Simulation summary

We ran DFT (PBEsol) on the band of the Si-O stretch of OH bonded to Si (mixed with the motion of the slab's own bonds; 3 modes per cell) at the reacting site after the step Mo(CO)6 → Mo(CO)5* + CO on (101) surface of α-cristobalite SiO<sub>2</sub> with 4.9 Q³ silanols/nm² (cell covering 1.6 square nanometres) (remark: such values missed their lab check in r2SCAN+rVV10; the product may have lower forms) and found that its harmonic freq. (intensity-weighted avg.) is 932 1/cm.
We ran r2SCAN meta-GGA on Ca on Ga's site next to interstitial F in wurtzite GaN (P63mc) (charge -1, C1 symmetry, local vibrational mode: the 3rd highest of 9, mostly of atoms other than the defect's F) (remark: may lie within the host's longitudinal optical band) and found that its harmonic frequency ω is 755 1/cm.
We ran RPBE at r²SCAN's lattice on the La<sub>Hf</sub>–H<sub>i</sub> pair in HfO<sub>2</sub> (Pca2<sub>1</sub>) (charge -2, C1 symmetry, local vibrational mode: the highest of 3) and found that its harmonic frequency ω is 1479 1/cm.
When the band of the C-H stretch of CH2 bonded to C and N (the higher in wavenumber of 2 such; one mode per cell) at the reacting site after the step Hf(NEtMe)4 → Hf(NEtMe)3* + NEtMe* on clean (100) face of germanium with p(2×2)-ordered buckled dimers (cell covering 1.3 square nanometres) is calculated with rev-vdW-DF2 (remark: the product may have lower forms), the harmonic frequency ω is 2927 1/cm.
When the band of the symmetric Si-C stretch of CH3 bonded to Si (one mode per cell) at the reacting site after the step N-H* + SiMe3(NMe2) → N-SiMe3* + HNMe2 on Si(100)-2×1 saturated with one NH<sub>2</sub> and one H per dimer (NH<sub>2</sub> groups aligned on one side of the row) (cell covering 1.2 square nanometres) is calculated with r²SCAN+rVV10 (remark: the product may have lower forms), the harmonic frequency ω is 590 1/cm and the harmonic frequency with H replaced by D is 525 1/cm.
When the band of the antisymmetric N-H stretch of weakly hydrogen-bonded NH2 bonded to Si (5 modes per cell) at the reacting site after the step N-H* + MoF6 → N-MoF5* + HF on β-Si<sub>3</sub>N<sub>4</sub>(0001) functionalized with NH<sub>2</sub> at 6.0/nm² and NH at 6.0/nm² (cell covering 1.5 square nanometres) is calculated with DFT (PBEsol) (remark: such values missed their lab check in r2SCAN+rVV10; other bonds also changed, which the equation doesn't show; the product may have lower forms), the harmonic freq. (intensity-weighted avg.) is 3512 1/cm.
We ran r²SCAN+rVV10 on the band of the bend of CH bonded to two C (mixed with the C-C stretch of CH bonded to two C; the 2nd highest in wavenumber of 9 such; one mode per cell) at the reacting site after the step O-H* + SiPh(OMe)3 → O-SiPh(OMe)2* + MeOH on hydroxylated α-Al<sub>2</sub>O<sub>3</sub>(0001) (15.3 bridging OH/nm²) (cell covering 1.4 square nanometres) (remark: such values missed their lab check in r2SCAN+rVV10; the product may have lower forms) and found that its harmonic frequency ω is 1454 1/cm.
We ran r²SCAN+rVV10 on the band of the antisymmetric C-H stretch of CH2 bonded to C and O (3 modes per cell) at the reacting site after the step O-H* + Si(OEt)4 → O-Si(OEt)3* + EtOH on a-InGaZnO<sub>4</sub> surface at a coverage of 6.9 OH/nm² (cell covering 1.2 square nanometres) (remark: such values missed their lab check in r2SCAN+rVV10; one small patch, and a learned potential made the glass; the product may have lower forms) and found that its harmonic freq. (intensity-weighted avg.) is 3048 1/cm, its anharmonicity-corrected wavenumber (Morse model) is 2916 1/cm and its harmonic frequency with H replaced by D is 2264 1/cm.
When the S<sub>As</sub>–V<sub>Ga</sub> pair in zincblende GaAs (F-43m) (charge 0, C3v symmetry, local vibrational mode: the only one, 2-fold degenerate) is calculated with RPBE at r²SCAN's lattice (remark: the ground state's spin is unsure; another spin is lower in r2SCAN; may lie within the host's longitudinal optical band), the harmonic frequency calculated in the 64-atom host supercell with one k-point is 294 1/cm.
We ran r²SCAN+rVV10 on a gain peak (mostly the umbrella of CH3 bonded to three Mo) in the infrared difference spectrum (after less before, reacting groups only, field normal to the surface, 20 cm-1 line width) of the step Pt(MeCp)Me3 → Pt(MeCp)Me2* + Me* on pristine Mo(110) (cell covering 1.1 square nanometres) (remark: such values missed their lab check in r2SCAN+rVV10; other bonds also changed, which the equation doesn't show; the product may have lower forms) and found that its harmonic frequency ω is 1292 1/cm.